Computed values

intermetallic YAu₂GaAl (#129), neutral Au vacancy (4-fold site), relative to the pure elements, supercell of 30 atoms by r²SCAN-L (remark: doubtful: it includes the strain energy of another functional's geometry) → E_f 0.89 eV
Zr₂Fe₈Si₃Ge (#38) by DFT (PBEsol) → density of states N(E) averaged over approximately EF ± 0.4 eV 0.931 states/eV per atom, spin polarization near EF -1.83 %, Hill shear modulus 100.4 GPa, aggregate Young's modulus Y (VRH) 260.2 GPa, maximum phonon frequency at Γ (simulation cell) 449.8 cm⁻¹, largest local magnetic moment (spin contribution) 1.000 μ_B
CsPH (#1), Rb incorporated on the Cs sublattice (10-fold site), 1/12 substitution by DD-r²SCANH → theoretical largest spacing between adjacent energy levels near the Fermi level 3.860 eV, theoretical electronic gap between occupied and empty levels 3.860 eV
ordered CdSe₀.₃₇₅Te₀.₆₂₅ (#8), Mn incorporated on the Cd sublattice (site 5 of 5), 1/16 substitution by rMS-RPBEl (remark: doubtful: it includes the strain energy of another functional's geometry) → substitution energy E_sub 0.05 eV
intermetallic Ba₂Mg₃Al (#166), neutral Ba-on-Mg antisite, simulation box of 24 atoms by SCAN+rVV10 → density of states N(E) averaged over approximately EF ± 0.4 eV 0.753 states/eV per atom
Sc2Te3 (R-3c), (10-11) surface, 8.9 Å film by DFT (PBEsol) → CBM depth below vacuum 4.40 eV
intermetallic Au₅Cu₄ (#139), (0 0 1) slab, t_film = 5.5 Å by HSE06 hybrid DFT (remark: doubtful: the k-mesh, or the interpolation on it, may be too coarse) → workfunction 4.45 eV
Fe3Co2Ni7 (C2) by HSE06 hybrid DFT → theoretical band gap Eg 0.00 eV
ordered Sn₀.₁₂₅Ge₀.₆₂₅Si₀.₂₅ (#38), C incorporated on the Si sublattice, 1/8 substitution by HSE06 hybrid DFT → substitution energy E_sub 2.45 eV
Hf₄AlC₂Se (#187) by r2SCAN meta-GGA → volume per atom 16.2 A^3/atom
yttrium cobalt tin germanide YCo₄Sn₂Ge₄ (#121), (0 0 1) slab, t_film = 12.5 Å by r2SCAN meta-GGA (remark: doubtful: the average over energy may be far from the value at the Fermi level itself, and can even change the other way) → density of states N(E) averaged over approximately EF ± 0.2 eV 0.603 states/eV per atom
Cd5SSe4 (I-4) by Stillinger-Weber (force field) → Hill shear modulus 33.05 GPa, aggregate Young's modulus Y (VRH) 82.60 GPa, single-crystal elastic constant C11 94.94 GPa, single-crystal elastic constant C12 33.01 GPa, single-crystal elastic constant C13 36.89 GPa, single-crystal elastic constant C33 91.17 GPa
HgZn2S3 (R3), neutral Hg vacancy (site 2 of 2), 24-atom cell, from the pure elements by PET-OMat-S (machine-learned potential) → E_f 2.53 eV
intermetallic AgCu₄In (#216), neutral Ag-on-Cu antisite, simulation box of 24 atoms by HSE06 hybrid DFT → density of states N(E) averaged over approximately EF ± 0.4 eV 0.279 states/eV per atom
Cu2I4BrCl (Pm) by DFT-LDA → hole effective mass mh* harmonically averaged over directions 0.897 m_0, Hill shear modulus 12.11 GPa, aggregate Young's modulus Y (VRH) 32.02 GPa, maximum phonon frequency at Γ (simulation cell) 236.5 cm⁻¹, mixing enthalpy with respect to P21/m CuI₂Br and P21/m CuI₂Cl 2.153 meV/atom, isotropic Poisson ratio (VRH) 0.322
Hf₄C₂AsTe (#187), (11-20) slab, t_film = 8.6 Å by HSE06 hybrid DFT (remark: doubtful: it includes the strain energy of another functional's geometry) → surface formation energy 1.96 J/m²
InGa₃Se₄Te₂ (#8), neutral Te vacancy (next to 1 Ga and 2 In), simulation box of 30 atoms by r2SCAN meta-GGA → mean radial displacement of the defect's first coordination shell (positive outward) -0.124 angstrom, maximum atomic displacement in the host lattice 0.583 angstrom
Al₂B₄As₃PSb₂ (#8) by r2SCAN meta-GGA → enthalpy of formation -0.01 eV/atom
Li₂SnGeS₄ (#8), Bi incorporated on the Sn sublattice, 1/4 substitution by r2SCAN meta-GGA → lattice parameter along the a axis 8.213 angstrom, unit-cell edge length b 9.142 angstrom, c lattice constant 6.072 angstrom, mean dopant–neighbour distance over the 4 closest atoms 2.893 angstrom, relative change in volume per atom -0.189 %
cobalt hafnium silicide Co₂HfSi₂ (#139), Ca incorporated on the Hf sublattice, 1/5 substitution by r2SCAN meta-GGA → density of states N(E) averaged over approximately EF ± 0.4 eV 0.467 states/eV per atom
M'-type GdTaO₄, (0 1 0) slab, t_film = 5.5 Å by HSE06 hybrid DFT (remark: doubtful: the k-points may have missed a band edge, or a crossing of bands) → theoretical band gap Eg 6.13 eV
In3P2As (Cc) by r2SCAN meta-GGA → hole effective mass mh* harmonically averaged over directions 0.122 m_0
magnesium molybdenum nitride Mg₃MoN₃ (#63), (0 0 1) slab, t_film = 8.9 Å by r2SCAN meta-GGA → density of states N(E) averaged over approximately EF ± 0.2 eV 0.248 states/eV per atom
intermetallic Au₃In₅Sn (#44), (1 0 0) slab, t_film = 9.2 Å by r²SCAN+SOC → workfunction 4.37 eV